Computed values

MgGeP2 [I-42d], point defect Rh_Ge, site fraction 1/8
functional: PBEsol
net magnetic moment of the simulation cell (spin only): 0.929 μB
maximum spin magnetic moment on a single atom: 0.201 μB

LiCd2AlSe4 [I-4], point defect Pb_Al, site fraction 1/5
functional: r²SCAN
net magnetic moment of the simulation cell (spin only): 1 μB
maximum spin magnetic moment on a single atom: 0.144 μB